tetragonal Nb2FeRh9 in P4/mmm / DFT-r2SCAN / mean Bader basin volume (Nb) 11.8 Å³ / mean Bader basin volume (Fe) 10.2 Å³ / mean Bader basin volume (Rh) 15.1 Å³
orthorhombic Cu2Ag3Au3 in Immm / DFT-r2SCAN / mean Bader basin volume (Cu) 11.6 Å³ / mean Bader basin volume (Ag) 15.7 Å³ / mean Bader basin volume (Au) 19.0 Å³
monoclinic ZnVO(SeO3)2 in P21/c / r2SCAN+U / mean Bader basin volume (Zn) 10.4 Å³ / mean Bader basin volume (V) 7.3 Å³ / mean Bader basin volume (Se) 16.5 Å³ / mean Bader basin volume (O) 14.8 Å³
monoclinic Fe2Ni3Pd4 in C2/m / DFT-r2SCAN / mean Bader basin volume (Fe) 10.9 Å³ / mean Bader basin volume (Ni) 11.4 Å³ / mean Bader basin volume (Pd) 15.3 Å³